DFT results

Compound & System & Functional & Remark & log10(k/s⁻¹) from the adsorbed state at 400 °C \\
\hline
amorphous SiO$_2$ surface with an OH density of 4.1 nm⁻² & reaction O-H* + MoCl5 → O-MoCl4* + HCl at a full inhibitor layer of phenylphosphonic acid (bound by PhPO3H2 + OH* → PC6H6O3* + H2O; 3.4 per nm²), supercell area 1.45 nm², p$_{gas}$ = 10 Pa & transition-state theory on rev-vdW-DF2//r2SCAN+rVV10 & not checked against measurements; from a constrained structure, not a true saddle; one patch of a glass that a learned potential made; the slab has a lower form; with estimated vibrations & -20.7 \\